Calculated properties

At the HSE06 on r2SCAN geometries level, an O atom (bonded to 2 In and 1 Ga; 2.77 Å from the defect) at an O vacancy (charge +2; the missing O was bonded to 2 In and 1 Ga; nearest metals In at 2.3 Å, In at 2.5 Å, Ga at 3.0 Å, In at 3.2 Å and Ga at 3.4 Å) in InGaZnO4 in the amorphous phase (remark: such values missed their lab check; a learned potential made the glass) shows a quadrupole coupling C_Q of ¹⁷O of 5.46 MHz.